Boltzmann equation in r2SCAN+U predicts that hexagonal Cu1 Lu1 O2 (P6$_{3}$/mmc, hexagonal) (temperature: 300) has a r2SCAN+U BTE lattice thermal conductivity κ$_{lat}$ at 300 K, averaged over x, y and z of 21.70 W/m-K, a smallest eigenvalue of the κ$_{lat}$ tensor (r2SCAN+U, T = 300 K) of 20.6 W/m-K, a κ$_{lat}$ anisotropy ratio (max/min) at 300 K from BTE calculations using r2SCAN with a Hubbard U correction of 1.16, a r2SCAN+U BTE mode-averaged phonon linewidth normalized by frequency at 300 K of 1.32 % and a wave-like tunneling fraction of the lattice thermal conductivity at 300 K from the Boltzmann transport equation with r2SCAN+U of 0.88 %. DFT (r2SCAN) predicts that Ba2HgTaO6 (Fm-3m) has a ΔH$_{f}$ of -2.5 eV/atom.